| Crystal | Symmetry | System | Theory | Remark | Result |
|---|---|---|---|---|---|
| Ni2CuTe6 | C2/m | - | r²SCAN+D3(BJ) | - | mean density of states in a window of roughly ±0.4 eV centred on E_F 0.540 states/eV per atom |
| tetragonal WRh2Al | P4/mmm | - | DFT-HSE06 | - | calculated E_gap 0.0 eV |
| monoclinic FeNi3P2 | C2/c | P_Ni^0 center (12-fold site), 24-atom supercell | DFT-PBEsol | - | mean density of states in a window of roughly ±0.4 eV centred on E_F 0.514 states/eV per atom |
| monoclinic YInI6 | C2 | - | PET-OMAD-S+D3(BJ) (machine-learned potential) | - | G_Hill 9.77 GPa; polycrystalline Young's modulus (Hill) 24.64 GPa; isotropic Poisson ratio (VRH) 0.261 |
| Co3Pt4Ni2 | C2/m | - | EAM (force field) | - | compression modulus 217 GPa |
| tetragonal SrCaPb4Sn2Te8 | I4/mmm | - | DFT-PBEsol | - | directionally averaged hole effective mass (harmonic mean) 0.129 m_e; mixing energy relative to SrPb2SnTe4 and CaPb2SnTe4 in the P4/mmm structure 0.683 meV/atom |
| orthorhombic Ba2MgAu4Ge3 | C222 | As_Ge center (5-fold site), 1 out of 9 | DFT-PBEsol | - | mean density of states in a window of roughly ±0.4 eV centred on E_F 0.416 states/eV per atom |
| Ba2Ge2As3P | C2 | - | CAM-B3LYP | doubtful: it includes the strain energy of another functional's geometry | mixing energy relative to BaGeP2 and BaGeAs2 in the I-42d structure 1.254 meV/atom |
| monoclinic Zr4GaGe7 | C2 | - | DFT-PBEsol | - | mean density of states in a window of roughly ±0.4 eV centred on E_F 0.236 states/eV per atom |
| tetragonal TlCuS | P4/nmm | 2D slab, number of layers: 2 | GW (G0W0@PBEsol) | - | calculated lowest direct bandgap 1.184 eV |
| monoclinic V10Co | C2/m | (100) surface, 10.4 Å thick | DFT-PBEsol | - | mean density of states in a window of roughly ±0.2 eV centred on E_F 1.310 states/eV per atom |
| L12 TiCo3 | Pm-3m | - | r²SCAN+rVV10 | doubtful | net spin moment 0.7 μ_B/atom |
| tetragonal BaGaSbF | P4/nmm | (100) surface, 9.6 Å thick | TM | - | electron affinity (EA) 3.1 eV |
| rhombohedral HfSnPtSe6 | R3 | 2D slab, number of layers: 3 | optB88-vdW | - | ionization energy 5.9 eV |
| hexagonal Mg3Zr | P6_3/mmc | - | DFT-r2SCAN | - | mean density of states in a window of roughly ±0.4 eV centred on E_F 0.595 states/eV per atom |
| rhombohedral ZrBrCl | R3m | 2D slab, number of layers: 3 | rVV10 | - | calculated E_gap 0.2 eV |